Calculated properties

Compound; Space group; Functional; Electronic permittivity by r2SCAN
SbSeI; Pnma; r²SCAN; 9.79
Cs3Cu3P2; R-3m; r²SCAN; 6.40
Sn2P2Se6; R-3; r²SCAN; 9.73
KWB3O8; P1; r²SCAN; 2.70
Sr2BiTaO6; P21/c; r²SCAN; 5.00
MgSn(BO3)2; R-3; r²SCAN; 3.17
NaAlTe2; I4/mcm; r²SCAN; 6.62
SnWO4; Pnna; r²SCAN; 6.40